We ran r2SCAN meta-GGA on Sr2BiOsO6 in C2/m and found that its ΔEf is -2.03 eV/atom.
We ran r2SCAN+rVV10 on Ge2OF4 in Cc (remark: elastically unstable) and found that its stiffness coefficient c44 is -6.3 GPa, its stiffness coefficient c55 is 5.0 GPa, its stiffness coefficient c66 is 11.4 GPa, its stiffness coefficient c15 is 0.0 GPa, its stiffness coefficient c25 is 1.4 GPa and its stiffness coefficient c35 is -1.1 GPa.